| Formula | Symmetry | System | Functional | Remark | Result |
|---|---|---|---|---|---|
| LuNiZnIn | F-43m | Cu substituting for Zn, 1 in 8 | DFT-PBEsol | - | density of states within about 0.4 eV of the Fermi energy 0.457 states/eV per atom |
| intermetallic MgAu₂PbSn₂ | R3m | - | DFT-PBEsol | - | density of states within about 0.4 eV of the Fermi energy 0.398 states/eV per atom |
| TaWS₃Se | C2/m | - | r2SCAN+rVV10 | doubtful | density of states within about 0.4 eV of the Fermi energy 0.405 states/eV per atom |
| Sb₄SSeTe₄ | Pm | - | PET-OMat-S+D3(BJ) (machine-learned potential) | without LO-TO splitting | maximum zone-center phonon frequency (no LO-TO splitting) 205 cm^-1 |
| intermetallic RbBa₃ | P6₃/mmc | - | RPBE | - | cell volume per atom 63.3 A^3/atom |
| Mo₄S₃Se₄Te | Pm | neutral missing Se atom (site 1 of 4), 24-atom supercell, referenced to the pure elements | PET-OMat-S+D3(BJ) (machine-learned potential) | - | formation energy 2.95 eV |
| C1b MnPtSb | - | neutral Sb self-interstitial, calculated in a cell of 24 atoms | DFT-PBE | - | largest displacement of a host atom 2.562 Å |
| intermetallic Mg₂Sn | - | film, in (111) orientation,, thickness: approx. 12 Å | DFT-r2SCAN | - | electron affinity χ 3.01 eV |